First-principles data

formula	space group	system	functional	remark	result
Fe2Se3	Cc	transition: Néel	r2SCAN linear response	-	paramagnetic Curie temperature θ_p from linear-response theory -1761 K
Bi2GdO4Cl	P4/mmm, No. 123	-	r²SCAN	-	net magnetization 0.00 μ_B/atom
Ba3As2S8	C2/c, No. 15	-	r²SCAN	-	calculated lowest direct bandgap 2.05 eV
Pr5Si3O12N	P6_3/m, No. 176	-	HSE06	4f levels left out	calculated band-gap energy 3.34 eV
IrSn2KS6	C2/m, No. 12	-	r²SCAN	-	V/N 27.0 Å³ per atom
PbInHf6	P4/mmm, No. 123	-	r²SCAN	-	shear modulus G 67 GPa; Young's modulus E 168 GPa
uranium dinitride	I4_1/acd, No. 142	-	r²SCAN	-	net magnetization 0.00 μ_B/atom
LiFeAsO4F	P-1, No. 2	element: Li	r2SCAN+U	-	energy above hull after full Li removal 145 meV atom⁻¹
Sm2Sb2AsTe	P4mm, No. 99	-	r²SCAN	-	mass per unit volume 7.41 g/cc; energy relative to competing phases 192 meV atom⁻¹; DOS(E_F) 0.45 per eV per atom
Be2BaN2	I4/mcm, No. 140	-	the Wannier-Mott model (on r2SCAN's masses and permittivity)	-	E_b (Wannier-Mott) 0.176 eV; Wannier-Mott exciton radius 8.1 Å
B4AsP3	P-43m, No. 215	-	r²SCAN	-	shear modulus G 163 GPa; Young's modulus E 367 GPa
Ca6WMoO12	R-3	-	DD-r2SCANH with spin-orbit coupling	-	offset of the lowest direct gap above the band gap computed with DD-r²SCANH 0.00 eV
NaLiTiO3	C2/m	-	HSE06	-	formation enthalpy -2.60 eV/atom
SnZrS4	P2/m, No. 10	-	HSE06	-	calculated lowest direct bandgap 1.47 eV
PtTl2S2	Immm, No. 71	-	r²SCAN	-	V/N 24.6 Å³ per atom
Ru3V	P6_3/mmc, No. 194	-	r²SCAN	-	formation enthalpy -0.12 eV/atom